Computed values

When tetragonal Mg$_5$La$_2$Ca (space group I4/mmm) is calculated with r2SCAN, the worst-axis resistivity scaling figure of merit ρ$_0$ × λ is 28.7 ×10⁻¹⁶ Ω m² and the current spin polarization is -4 %.
When Li2SrTa2O7 (space group I4/mmm) is calculated with r2SCAN, the electron density-of-states effective mass is 1.2 m₀, the N$_C$ (300 K) is 3.2e+19 cm^-3, the energy offset of the second conduction band from the first is 0.10 eV, the hole effective mass is 2.5 m₀, the m$_h$* (DOS) is 3.6 m₀ and the effective valence band density of states (300 K) is 1.7e+20 cm^-3.
When orthorhombic Ga$_5$Cu$_6$Y$_3$ (space group Immm) is calculated with r2SCAN, the L* (CIELAB colour) is 77, the CIELAB red-green coordinate a* is 2, the CIE b* is 3 and the CIELAB chroma is 4.
When tetragonal Ga$_2$ZnRuSr (space group P4/mmm) is calculated with r2SCAN, the DOS(E$_F$) is 0.29 per eV per atom.
We ran r2SCAN+rVV10 on rhombohedral La$_8$Ge$_3$Se$_4$S (space group R$\bar{3}$m) and found that its absorption cross section per unit volume of a small sphere in water from 400 to 700 nm is 15 μm²/μm³ and its absorption cross section per unit volume of a small sphere in water from 700 to 1350 nm is 8.1 μm²/μm³.
We ran r2SCAN on monoclinic Sn$_2$IrCa$_8$ (space group C2/m) and found that its real part of the dielectric function at 633 nm is 3.4 and its imaginary part of the dielectric constant at a wavelength of 633 nm is 16.
When tetragonal Sr$_4$SbSe$_2$Cl (space group I4/mmm) is calculated with r2SCAN+rVV10, the m$_h$ (∥ ab) is 0.41 m₀ and the hole mass parallel to the c-axis is 0.79 m₀.
When Tl6TeO6 (space group R-3) is calculated with r2SCAN, the unsigned quadrupole coupling constant (QCC) of O is 6.02 MHz and the highest pure quadrupole resonance frequency of oxygen is 1.80 MHz.
When Tl4YAc3Te8 (space group R-3m) is calculated with r2SCAN+rVV10, the minimum Y–Te interatomic distance is 3.15 Å, the minimum Ac–Te interatomic distance is 3.30 Å and the minimum Tl–Te interatomic distance is 3.44 Å.
We ran r2SCAN on Ti2NbV2B6 (space group Cmmm) and found that its electric field gradient (EFG) V$_{zz}$ at titanium nuclei is 1.40 ×10²¹ V/m², its (V$_{xx}$ − V$_{yy}$)/V$_{zz}$ at the Ti site is 0.72, its unsigned quadrupole coupling constant (QCC) of Ti is 8.34 MHz, its highest pure quadrupole resonance frequency of titanium is 1.69 MHz, its electric field gradient (EFG) V$_{zz}$ at niobium nuclei is 4.05 ×10²¹ V/m² and its (V$_{xx}$ − V$_{yy}$)/V$_{zz}$ at the Nb site is 0.12.
We ran r2SCAN+U on orthorhombic KNiPO$_4$ (potassium nickel phosphate) (space group Pna2$_1$) and found that its enthalpy of formation is -2.20 eV/atom.
We ran r2SCAN on rhombohedral Os$_3$MgK$_2$O$_{12}$ (space group R$\bar{3}$m) and found that its enthalpy of formation is -1.47 eV/atom.
When the 119Sn Mössbauer parameters of orthorhombic Sn$_3$Ga$_2$Y$_3$ (space group Cmcm) is calculated with r2SCAN, the mean IS (vs. CaSnO$_3$ or SnO$_2$) is 1.99 mm/s.
We ran r2SCAN+rVV10 on CsKCd2Sb2 (space group P-3m1) and found that its incompressibility is 25 GPa.
When wurtzite-derived zinc silicon nitride is calculated with r2SCAN, the band gap pressure coefficient is 38.9 meV/GPa, the calculated derivative of the band gap with respect to ln V is -8.33 eV, the calculated derivative of the smallest direct gap with respect to ln V is -7.14 eV and the bulk modulus of elasticity is 214 GPa.
We ran r2SCAN+rVV10 on orthorhombic ordered K$_{1.5}$Na$_{0.5}$Te (space group Ibam) and found that its average Bader volume of K is 25.2 Å^3, its average Bader volume of Na is 11.2 Å^3 and its average Bader volume of Te is 69.5 Å^3.